formula, symmetry, case, method, result
HfAuAl, F-43m, "+1% (001) biaxial strain, out-of-plane dimension fixed", DD-r²SCANH, calculated VBM–CBM gap 0.94 eV
Hg2STe, R3m, -, Stillinger-Weber (force field), wavenumber of the lowest-lying optical phonon at the Brillouin zone centre (negative if imaginary) 28.98 cm⁻¹
HfTaNbC3, Imm2, "-1.5% [100] uniaxial strain, lateral dimensions fixed", r²SCAN+D3(BJ), electronic DOS in a window of about ±0.2 eV centered on the Fermi energy 0.281 states/eV per atom
RbNaZn2As2, P-3m1, -, DFT (PBEsol), formation energy from the elements -0.40 eV/atom